Computed values

| Compound | Space group | Functional | Average distance from the Te site to the atoms in its nearest-neighbour shell [Å] |
|---|---|---|---|
| ZrTe2 | P21/m | r²SCAN | 3.000 |
| monoclinic La1 Te2 | C2/m, No. 12 | r²SCAN | 3.222 |
| monoclinic Be2 Cd1 Te4 Zn1 | Pm, No. 6 | r²SCAN | 2.589 |
| Ge2BiSbTe5 | Cm | r²SCAN | 3.094 |
| monoclinic Te4 V1 | C2/c, No. 15 | r2SCAN+D3(BJ) | 2.687 |